We ran r2SCAN+rVV10 on a Hf atom (bonded to 4 N, and to O of the surface) of intact adsorbed Hf(NMe2)4 on bare bixbyite In2O3(111) (coverage 0.56 per nm²) and found that its minimum bond distance r<sub>min</sub>(Hf–N) is 1.99 Å, its longest Hf–N bond is 2.22 Å, its distance from adsorbate Hf to the bonded surface O atom is 2.19 Å and its z − z(top heavy atom of the adsorbate-free surface) is 1.7 Å. When a Hf atom (in a molecule with no bond to the surface; bonded to 4 N) of intact adsorbed Hf(NEt2)4 on Si<sub>3</sub>N<sub>4</sub>(0001) (β phase, NH<sub>2</sub>: 6.0 nm⁻², NH: 6.0 nm⁻²) (surface coverage 0.67 nm⁻²) is calculated with r2SCAN+rVV10, the minimum bond distance r<sub>min</sub>(Hf–N) is 2.04 Å, the longest Hf–N bond is 2.06 Å and the z − z(top heavy atom of the adsorbate-free surface) is 3.8 Å.